compound, space group, method, remark, formation energy [eV per atom]
HfZrNbS6, P312, r2SCAN+D3(BJ), -, -1.63
V2Ru, P-3m1, DFT (r2SCAN), -, -0.37
strontium zinc niobate, P-3m1, hybrid DFT (HSE06), -, -2.87
GeSnSiC3, P1, PET-OMat-S (machine-learned potential), -, 0.60
Sc3RhGa2, P4/mmm, DFT (r2SCAN), -, -0.81
Sr3PtIn3Sn2, P-62m, r2SCAN-L, -, -0.67
HfIrSb, P-42m, DFT (LDA), -, -0.67
MgSc2N, P6_3/mmc, PET-OMAD-S (machine-learned potential), -, -1.09
ordered LaTa0.5Nb0.5O4, Cm, DFT-PBEsol, -, -3.28
NiPd5C2, C2, PET-OMat-S (machine-learned potential), -, 0.15
Nb2In5, P4/mbm, OFR2, doubtful: it includes the strain energy of another functional's geometry, -0.11
Ca6PdBi2, P-62m, DFT (LDA), doubtful: it includes the strain energy of another functional's geometry, -0.69
BaLa3TeS3, Imma, DFT-PBEsol, -, -1.93
Ti3Se3S2Te, Cm, rev-vdW-DF2, -, -1.19
Sr3CaPt2Pd, R3m, DFT (LDA), doubtful: it includes the strain energy of another functional's geometry, -0.65
ordered Hf1.5Zr0.5Au2In, Amm2, DFT (r2SCAN), -, -0.54
MgCd2Se3, Cc, hybrid DFT (HSE06), -, -0.97
ScZrTe, P4/nmm, vdW-DF, doubtful: it includes the strain energy of another functional's geometry, -0.61
Cd6Zn6S9TeSe2, P31m, DFT-PBEsol, -, -0.64
LiAl2In3S4Se4, P-4, MS2, doubtful: it includes the strain energy of another functional's geometry, -0.88
Ag7Cu3, P4/mmm, DFT (LDA), doubtful: it includes the strain energy of another functional's geometry, 0.06
La2AsSe, P4/mmm, hybrid DFT (HSE06), doubtful: it includes the strain energy of another functional's geometry, -2.06
Ba2LiAg3InGe3, P-4m2, DFT (r2SCAN), -, -0.35
Zr2Ti4TaMoGe4, I4mm, DFT (r2SCAN), -, -0.58
BaMgAgGe2, I-4m2, DFT-PBEsol, -, -0.47
Na2PdZnO4, P2/m, MACE-MPA-0 (machine-learned potential), -, -1.27
Ca2RuIrO6, C2/m, DFT (LDA), doubtful: it includes the strain energy of another functional's geometry, -2.12
SnSi2Ge6C, Cm, hybrid DFT (HSE06), -, 0.27
Sr4Zn4Bi3AsF4, I4mm, SevenNet-0 (machine-learned potential), -, -1.69
Ba3SrTaNbO9, P3m1, OFR2, -, -3.07
Sc5MnCu4, P4/mmm, MACE-MPA-0 (machine-learned potential), -, -0.21
Cu2ZrSSeTe, C2/m, DFT (r2SCAN), -, -0.86